DFT results

dissociative electron ionisation of an isolated NbBr₃ molecule into NbBr₂⁺, atomic bromine and 2 outgoing electrons / CCSD(T)//ωB97X-D3(BJ) (remark: not checked against measurements) / 0 K thermochemical limit for the reaction: 11.58 eV
gas-phase dissociative electron attachment e⁻ + SiMe(OH)3 → Si(OH)3⁻ + CH3 / CCSD(T)//ωB97X-D3(BJ) (remark: not checked against measurements) / 0 K thermochemical limit for the reaction: 2.79 eV
reaction SbOF₃(g) + e⁻ → SbOF₂⁺(g) + F⁻(g) + e⁻ / ωB97M-V//ωB97X-D3(BJ) (remark: not checked against measurements; unsure, as CCSD(T) disagrees; a ground state's spin is unsure) / 0 K thermochemical limit for the reaction: 11.33 eV
gas-phase DEA reaction CFBrI + e⁻ → CFI⁻ + Br / r2SCAN-D4//ωB97X-D3(BJ) (remark: not checked against measurements) / 0 K thermochemical limit for the reaction: 0.53 eV
gas-phase ion-pair formation e⁻ + AlMe2(SMe) → AlMe(SMe)⁺ + CH3⁻ + e⁻ / CCSD(T)//ωB97X-D3(BJ) (remark: not checked against measurements) / 0 K thermochemical limit for the reaction: 9.97 eV
the gas-phase ion-pair formation e⁻ + AlOI → AlI⁺ + O⁻ + e⁻ / r2SCAN-D4//ωB97X-D3(BJ) (remark: not checked against measurements) / 0 K thermochemical limit for the reaction: 11.67 eV
gas-phase DEA reaction SiHCl₂ + e⁻ → SiHCl⁻ + Cl / PBE0-D3(BJ)//ωB97X-D3(BJ) (remark: not checked against measurements) / 0 K thermochemical limit for the reaction: 2.24 eV
gas-phase DEA pathway of HfCl(OH)₂ with HfCl(OH)⁻ as the ionic fragment and OH as the neutral fragment / r2SCAN-D4//ωB97X-D3(BJ) (remark: not checked against measurements) / 0 K thermochemical limit for the reaction: 4.96 eV
gas-phase electron-impact dissociative ionization RuF + e⁻ → F⁺ + Ru + 2e⁻ / PBE0-D3(BJ)//ωB97X-D3(BJ) (remark: not checked against measurements; includes a large, rough spin-orbit shift; an atom's spin-orbit lowering may be too small) / 0 K thermochemical limit for the reaction: 21.63 eV
gas-phase dissociative electron attachment e⁻ + ZnMe(CH2SiMe3) → Zn(CH2SiMe3) + CH3⁻ / B2GP-PLYP-D3(BJ)//ωB97X-D3(BJ) (remark: not checked against measurements) / 0 K thermochemical limit for the reaction: 3.11 eV
the gas-phase dissociative electron attachment e⁻ + InMe(NEtMe) → InMe + NEtMe⁻ / ωB97M-V//ωB97X-D3(BJ) (remark: not checked against measurements) / 0 K thermochemical limit for the reaction: 0.46 eV
the gas-phase dissociative electron attachment e⁻ + CuF2 → CuF⁻ + F / CCSD(T)//ωB97X-D3(BJ) (remark: not checked against measurements) / 0 K thermochemical limit for the reaction: 2.56 eV
gas-phase dissociative ionization e⁻ + HfCpCl2 → HfCpCl⁺ + Cl + 2 e⁻ / r2SCAN-D4//ωB97X-D3(BJ) (remark: not checked against measurements) / 0 K thermochemical limit for the reaction: 11.81 eV
the gas-phase dissociative ionization e⁻ + Si(OH)2(OEt) → Si(OH)2⁺ + OEt + 2 e⁻ / PBE0-D3(BJ)//ωB97X-D3(BJ) (remark: not checked against measurements; a structure keeps a stray imaginary mode) / 0 K thermochemical limit for the reaction: 11.73 eV
gas-phase dissociative electron attachment e⁻ + P(vinyl)2 → P(vinyl)⁻ (rearranged) + C2H3 / ωB97M-V//ωB97X-D3(BJ) (remark: not checked against measurements) / 0 K thermochemical limit for the reaction: 2.49 eV
the gas-phase dissociative ionization e⁻ + TiCl3(NSi2H6) → TiCl3⁺ + NSi2H6 + 2 e⁻ / B2GP-PLYP-D3(BJ)//ωB97X-D3(BJ) (remark: not checked against measurements) / 0 K thermochemical limit for the reaction: 12.88 eV
the gas-phase dissociative electron attachment e⁻ + SiCl3(O2CH) → SiCl2(O2CH)⁻ + Cl / PBE0-D3(BJ)//ωB97X-D3(BJ) (remark: not checked against measurements) / 0 K thermochemical limit for the reaction: 1.72 eV
gas-phase dissociative ionization e⁻ + SiMe3(NEt2) → SiMe3⁺ + NEt2 + 2 e⁻ / r2SCAN-D4//ωB97X-D3(BJ) (remark: not checked against measurements) / 0 K thermochemical limit for the reaction: 9.95 eV
the gas-phase dissociative electron attachment e⁻ + MoCpH(CO) → MoCp(CO) + H⁻ / ωB97M-V//ωB97X-D3(BJ) (remark: not checked against measurements; a ground state's spin is unsure) / 0 K thermochemical limit for the reaction: 1.99 eV
dissociative electron ionisation of an isolated TaOCl molecule into TaO⁺, atomic chlorine and 2 outgoing electrons / ωB97M-V//ωB97X-D3(BJ) (remark: not checked against measurements; a ground state's spin is unsure; spin-contaminated; lacks the spin-orbit correction) / 0 K thermochemical limit for the reaction: 12.53 eV
the gas-phase dissociative electron attachment e⁻ + HfCl3(SMe) → HfCl3⁻ + SMe / CCSD(T)//ωB97X-D3(BJ) (remark: not checked against measurements) / 0 K thermochemical limit for the reaction: 2.43 eV
gas-phase dissociative electron attachment e⁻ + SiHEt3 → SiEt3 + H⁻ / B2GP-PLYP-D3(BJ)//ωB97X-D3(BJ) (remark: not checked against measurements) / 0 K thermochemical limit for the reaction: 3.40 eV
dissociative attachment process e + SiHBr → Br⁻ + SiH in the gas phase / r2SCAN-D4//ωB97X-D3(BJ) (remark: not checked against measurements) / 0 K thermochemical limit for the reaction: 0.45 eV
the gas-phase dissociative ionization e⁻ + ZnMe(hfac) → ZnMe⁺ + hfac + 2 e⁻, hfac: hexafluoroacetylacetonato / B2GP-PLYP-D3(BJ)//ωB97X-D3(BJ) (remark: not checked against measurements) / 0 K thermochemical limit for the reaction: 11.88 eV
the gas-phase dissociative ionization e⁻ + SiHCl3 → SiHCl2 + Cl⁺ + 2 e⁻ / PBE0-D3(BJ)//ωB97X-D3(BJ) (remark: not checked against measurements) / 0 K thermochemical limit for the reaction: 17.58 eV
gas-phase DEA pathway from Nb(NH₂)₅ to the fragment anion NH₂⁻ and its neutral counterpart Nb(NH₂)₄ / ωB97M-V//ωB97X-D3(BJ) (remark: not checked against measurements) / 0 K thermochemical limit for the reaction: 2.02 eV
the gas-phase ion-pair formation e⁻ + C6F12O → CF3CFC(O)CF(CF3)2⁺ (rearranged) + F⁻ + e⁻, parent molecule: perfluoro(2-methyl-3-pentanone) / ωB97M-V//ωB97X-D3(BJ) (remark: not checked against measurements) / 0 K thermochemical limit for the reaction: 10.59 eV
gas-phase dissociative ionization e⁻ + NMe2 → NMe + CH3⁺ + 2 e⁻, parent molecule: dimethylaminyl radical / B2GP-PLYP-D3(BJ)//ωB97X-D3(BJ) (remark: not checked against measurements) / 0 K thermochemical limit for the reaction: 12.75 eV
gas-phase DEA pathway from Zn(OH)₂ to the fragment anion OH⁻ and its neutral counterpart Zn(OH) / CCSD(T)//ωB97X-D3(BJ) (remark: not checked against measurements) / 0 K thermochemical limit for the reaction: 2.57 eV
gas-phase dissociative electron attachment e⁻ + GeCl2(OMe2) → GeCl2⁻ + Me2O / PBE0-D3(BJ)//ωB97X-D3(BJ) (remark: not checked against measurements) / 0 K thermochemical limit for the reaction: -0.83 eV
gas-phase ion-pair formation e⁻ + HfCp2(OMe)2 → HfCp(OMe)2⁺ + Cp⁻ + e⁻ / PBE0-D3(BJ)//ωB97X-D3(BJ) (remark: not checked against measurements) / 0 K thermochemical limit for the reaction: 7.43 eV
gas-phase ion-pair formation e⁻ + SiH3(SiMe3) → SiH3⁻ + SiMe3⁺ + e⁻ / PBE0-D3(BJ)//ωB97X-D3(BJ) (remark: not checked against measurements) / 0 K thermochemical limit for the reaction: 8.17 eV